| Formula | Space group | System | Method | Remark | Substitution energy [eV] |
|---|---|---|---|---|---|
| La2RuNi3 | R-3m | Zr substituting for La, 1 in 8 | r²SCAN+SOC | - | -0.12 |
| Cd2HgS3 | Cm | P substituting for S (site 2 of 6), 1 in 18 | HSE06 | doubtful: it includes the strain energy of another functional's geometry | 2.71 |
| MgCd4S3Se2 | Cm | Hg substituting for Cd (site 4 of 4), 1 in 16 | SevenNet-l3i5 (machine-learned potential) | - | 1.01 |
| B11 AuTi | - | Zr incorporated on the Au sublattice (Zr(Au)), 1 in 16 | r²SCAN+SOC | doubtful: it includes the strain energy of another functional's geometry | 1.41 |
| Ta3Ti5N4 | P4mm | Zr incorporated on the Ti sublattice (Zr(Ti)) (site 1 of 5), 1 in 20 | r²SCAN | - | 0.71 |
| AlLaLi2O4 | I-42m | Mg incorporated on the Li sublattice (Mg(Li)), 1 in 8 | PBEsol | - | 2.09 |
| PtZnSr3O6 | R-3c | Sb incorporated on the Pt sublattice (Sb(Pt)), 1 in 4 | LDA | doubtful: it includes the strain energy of another functional's geometry | 0.49 |
| Zr3Ni | Cmcm | Cu substituting for Ni, 1 in 6 | PBEsol | - | 0.79 |
| WTa2S5Se | Cm | Te incorporated on the S sublattice (Te(S)) (site 3 of 3), 1 in 20 | SevenNet-l3i5 (machine-learned potential) | doubtful: it includes the strain energy of another functional's geometry | 1.10 |
| GaTi4N2 | Cmcm | Cd incorporated on the Ga sublattice (Cd(Ga)), 1 in 6 | GAM | doubtful: it includes the strain energy of another functional's geometry | 2.20 |
| Ga3BP4 | P-4m2 | Zn substituting for Ga (site 2 of 2), 1 in 12 | PBEsol+D3(BJ) | doubtful: it includes the strain energy of another functional's geometry | 0.87 |
| Mg3Cd3Se5Te | P3m1 | P substituting for Se (site 5 of 5), 1 in 20 | r²SCAN | - | 3.01 |
| W2Ti | Fd-3m | Zr incorporated on the Ti sublattice (Zr(Ti)), 1 in 8 | MACE-MPA-0 (machine-learned potential) | - | -0.64 |
| SnPd8As2 | P-1 | Cd incorporated on the Pd sublattice (Cd(Pd)) (13-fold site), 1 in 24 | PET-OMAD-S (machine-learned potential) | - | 0.02 |
| Al2ScSi | P4/mmm | Sn incorporated on the Al sublattice (Sn(Al)), 1 in 16 | PBEsol | - | 0.43 |
| Al2Ga5PAs6 | I-4m2 | Sn incorporated on the As sublattice (Sn(As)) (site 2 of 3), 1 in 12 | r²SCAN | doubtful | 1.79 |
| Sn3GeS3Se5 | P3m1 | In incorporated on the Sn sublattice (In(Sn)) (site 2 of 3), 1 in 12 | PBEsol | doubtful: it includes the strain energy of another functional's geometry | 0.30 |
| InSc2Y3N6 | Cm | O incorporated on the N sublattice (O(N)) (next to 2 In, 3 Sc and 1 Y), 1 in 12 | HSE06 | - | -2.62 |
| TiHf2TaSe8 | P2/m | Cl substituting for Se (site 2 of 4), 1 in 16 | HSE06+D3(BJ) | doubtful: it includes the strain energy of another functional's geometry | -0.58 |
| In3Sc2YN6 | Pmmm | O incorporated on the N sublattice (O(N)) (next to 2 In and 4 Sc), 1 in 12 | HSE06 | doubtful: it includes the strain energy of another functional's geometry | -2.29 |
| InAlN2 | Cm | B substituting for Al (site 2 of 3), 1 in 8 | PET-OMat-S (machine-learned potential) | - | 1.59 |
| Y2IrGa3 | P63/mmc | Ge substituting for Ga, 1 in 18 | BLYP | doubtful: it includes the strain energy of another functional's geometry | 0.52 |
| pyrochlore-type Sc2Si2O7 | - | Sn incorporated on the Sc sublattice (Sn(Sc)), 1 in 8 | PET-OMat-S (machine-learned potential) | - | 6.95 |
| Zr3SSe5 | P3m1 | Y incorporated on the Zr sublattice (Y(Zr)) (site 1 of 3), 1 in 12 | rVV10 | doubtful | -0.22 |